Calculated properties

| Crystal | Space group | Case | measured | Theory | Remark | Result |
|---|---|---|---|---|---|---|
| SrSe2 | I4/mcm | electrons | - | HSE06 + SOC | - | Seebeck coefficient at 300 K (doping 1e+18 per cm³) -564 μV/K; Seebeck coefficient at 300 K (doping 1e+19 per cm³) -367 μV/K; Seebeck coefficient at 300 K (doping 1e+20 per cm³) -184 μV/K; Seebeck coefficient at 300 K (doping 1e+21 per cm³) -70 μV/K |
| trigonal ordered CdTe0.5Se0.5 | P3m1, trigonal | - | CdTe0.5Se0.5 (alloy, wurtzite, P63mc): zone-centre LO phonon 194 cm⁻¹ (single crystal, 300 K, CdSe-like mode, average of A1 and E1, far-infrared reflectivity) | r2SCAN+rVV10 | - | highest phonon frequency 196 cm-1; highest longitudinal phonon frequency at gamma 196 cm-1; mean phonon frequency 111 cm-1; Debye temperature of the mean phonon frequency 212 K; widest phonon gap 14 cm-1; zero point energy 20.6 meV/atom |
| rhombohedral Lu6WO12 | R-3, rhombohedral | hole carriers | - | r2SCAN + SOC | The holes are so heavy that they may hop rather than move in bands, which the calculation assumes | Seebeck coefficient at 300 K (doping 1e+18 per cm³) 754 μV/K; Seebeck coefficient at 300 K (doping 1e+19 per cm³) 555 μV/K; Seebeck coefficient at 300 K (doping 1e+20 per cm³) 358 μV/K; Seebeck coefficient at 300 K (doping 1e+21 per cm³) 164 μV/K |
| orthorhombic ZnAlON | Pmc21, orthorhombic | hole carriers | - | HSE06 + SOC | - | Seebeck coefficient at 600 K (doping 1e+18 per cm³) 693 μV/K; Seebeck coefficient at 600 K (doping 1e+19 per cm³) 494 μV/K; Seebeck coefficient at 600 K (doping 1e+20 per cm³) 297 μV/K; Seebeck coefficient at 600 K (doping 1e+21 per cm³) 115 μV/K |
| rhombohedral Tm6UO12 | R-3, rhombohedral | absolute temperature 300 K | - | r2SCAN meta-GGA | - | lattice thermal conductivity 5.2 W/(m K); isotopically pure lattice thermal conductivity 5.2 W/(m K); lattice thermal conductivity in 100 nm grains 3.2 W/(m K); lattice thermal diffusivity 2.1 mm²/s; isochoric heat capacity 2.49 MJ/(m³ K); heat capacity weighted anharmonic linewidth percent of frequency 2.0 |
| hexagonal MgCrN2 | P63/mmc, hexagonal | absolute temperature 600 K | - | r2SCAN meta-GGA | - | cubic forces at classical thermal displacements percent of harmonic 14; four phonon percent of heat carrying phonons scattering 5; tunnelling percent of conductivity 2 |
| Rh2O3(III)-type indium(III) oxide | - | absolute temperature 300 K | In2O3 (Ia-3): thermal conductivity 10 W/(m K) (300 K) | r2SCAN meta-GGA | - | lattice thermal conductivity 9.6 W/(m K); isotopically pure lattice thermal conductivity 9.7 W/(m K); lattice thermal conductivity in 100 nm grains 5.3 W/(m K); lattice thermal diffusivity 3.6 mm²/s; isochoric heat capacity 2.64 MJ/(m³ K); heat capacity weighted anharmonic linewidth percent of frequency 1.9 |
| monoclinic AsOF | Cc, monoclinic | - | - | r2SCAN+rVV10 and r2SCAN | - | strongest Raman line 480 cm-1; strongest Raman line percent of area 38; strongest Raman line efficiency 210 ×10⁻⁹ per cm per sr; total Raman efficiency 560 ×10⁻⁹ per cm per sr; mean electronic permittivity 2.97 |
| CuWO3F2 | P21/m | at 600 K | - | r2SCAN meta-GGA | - | lattice thermal conductivity (a) 2.6 W/(m K); lattice thermal conductivity (b) 1.6 W/(m K); lattice thermal conductivity (c) 2.4 W/(m K) |
| monoclinic silver(I) fluorosulfate (AgSO3F) | P21, monoclinic | - | - | r2SCAN meta-GGA | - | elastic constant (C46) -0.2 GPa |
| monoclinic C8H10Mn3N8O10 | P21/c, monoclinic | - | - | r2SCAN+rVV10 | - | rms displacement along one axis at 0 K (Mn) 0.050 Å; rms displacement along one axis at 0 K (C) 0.056 Å; rms displacement along one axis at 0 K (O) 0.069 Å; rms displacement along one axis at 0 K (N) 0.065 Å; rms displacement along one axis at 0 K (H) 0.151 Å |
| Zr2ZnN | Cmcm | - | - | r2SCAN meta-GGA | - | resistivity at 300 K (a) 48 μΩ cm; resistivity at 300 K (b) 130 μΩ cm; resistivity at 300 K (c) 89 μΩ cm |
| 3R-LaCuO2 | - | conduction electrons | - | HSE06 + SOC | - | Seebeck coefficient at 300 K (doping 1e+18 per cm³) -559 μV/K; Seebeck coefficient at 300 K (doping 1e+19 per cm³) -362 μV/K; Seebeck coefficient at 300 K (doping 1e+20 per cm³) -176 μV/K; Seebeck coefficient at 300 K (doping 1e+21 per cm³) -51 μV/K |
| triclinic Ba2NiTe4O10Cl2 | P-1, triclinic | absolute temperature 600 K | - | r2SCAN+U | - | cubic forces at classical thermal displacements percent of harmonic 22; four phonon percent of heat carrying phonons scattering 16; tunnelling percent of conductivity 39 |
| orthorhombic lanthanum hafnium oxide (La2Hf2O7) | Cmc21, orthorhombic | - | - | r2SCAN meta-GGA | - | refractive indices for light polarised (along a) 2.101; refractive indices for light polarised (along b) 2.055; refractive indices for light polarised (along c) 2.062 |
| monoclinic Ge2OF4 | Cc, monoclinic | - | - | r2SCAN+rVV10 | has imaginary modes | most imaginary phonon frequency -18 cm-1; highest phonon frequency 969 cm-1; highest longitudinal phonon frequency at gamma 969 cm-1 |